Calculated properties

| formula | space group | system | functional | energy relative to the unstrained structure [meV per atom] | mean in-plane stress σ∥ (positive = tensile) [GPa] |
|---|---|---|---|---|---|
| Fe2Co3Ni3 | Pmmm, No. 47 | +3% biaxial strain parallel to (001) | MEAM (force field) | 13.59 | 5.926 |